First-principles data

With r2SCAN+rVV10, we obtain for neutral Se on the vanadium site in VMoSe$_4$ [Pmma] (24-atom simulation cell, with respect to the elemental phases) (remark: doubtful: it includes the strain energy of another functional's geometry) a defect formation enthalpy ΔH$_f$ of 4.37 eV.